RhIr2Al3 (P4/mmm, No. 123), same cell size and shape as RhNi2Al3 by r²SCAN => density of states within about 0.2 eV of the Fermi energy 0.175 states/eV per atom, ħω_p (directional average) 4.383 eV, ω_p (basal plane) 4.389 eV, c-axis Drude plasma frequency 4.371 eV, orientation-averaged ρλ product 21.61 10⁻¹⁶ Ω m², bulk resistivity × MFP, basal plane 20.11 10⁻¹⁶ Ω m²
PdAg7 (Fm-3m, No. 225), same cell size and shape as PdZn7 by PBEsol => density of states within about 0.2 eV of the Fermi energy 0.236 states/eV per atom